Fr1 In1 Se2 (C2/c, no. 15) | r²SCANh | cell volume per atom: 40 A^3/atom
F1 Na3 Te1 (Pm-3m, no. 221) | DFT-PBE | cell volume per atom: 21 A^3/atom